Computed values

When the (301) surface plane of Cu8Pt (I4/mmm, no. 139) is calculated with the study of a molecule's splitting in DFT (r2SCAN, on a path from the gas that only a learned potential relaxed) (remark: on (301)), the r2SCAN activation energy for H2 dissociation from the gas phase is 0 eV.
We ran the study of a molecule's splitting in DFT (r2SCAN, on a path from the gas that only a learned potential relaxed) on the (2-1-11) surface plane of Ba6F6OSe2 (P-31m, no. 162) (remark: on (2−1−11)) and found that its r2SCAN activation energy for H2 dissociation from the gas phase is 0 eV.